compound & system & theory & remark & minimum log10 ratio of the uptake rate on Ir(111) to that on Si$_3$N$_4$ at 250 °C & minimum log10 ratio of the uptake rate on Ir(111) to that on Si$_3$N$_4$ at 400 °C & minimum log10 ratio of the uptake rate on Ir(111) to that on Si$_3$N$_4$ at 550 °C & upper estimate of log10 of the uptake rate on Ir(111) relative to Si$_3$N$_4$ at 250 °C & upper estimate of log10 of the uptake rate on Ir(111) relative to Si$_3$N$_4$ at 400 °C & upper estimate of log10 of the uptake rate on Ir(111) relative to Si$_3$N$_4$ at 550 °C \\
\hline
clean Ir(111) vs. a-Si$_3$N$_4$, σ(NH$_2$) = 4.3 nm⁻², σ(NH) = 4.3 nm⁻² & initial uptake of MoF6 with no inhibitor, precursor at 10 Pa & transition-state theory on optB88-vdW//r2SCAN+rVV10 (no better than guessing on published processes) & r2SCAN+rVV10 missed its lab check on sticking probabilities; first steps on ideal surfaces, not a film's selectivity; one patch of a glass that a learned potential made; the limits are for a further step that takes 1 s or no time; the slab has a lower form; this approach missed its lab check on selectivity; uptake on Ir(111) is rough & -14.2 & -13.2 & -13.8 & -2.3 & -1.3 & -0.8 \\